## La6RuIr2Rh [R3], neutral Ru-on-Ir antisite (next to 6 La and 1 Ru), 30-atom supercell
r2SCAN results
near-Fermi-level density of states (DOS, window half-width ≈ 0.4 eV): 0.532 states/eV per atom

## Pt7Ag6 [R-3m]
LDA results
remark: doubtful
near-Fermi-level density of states (DOS, window half-width ≈ 0.4 eV): 0.494 states/eV per atom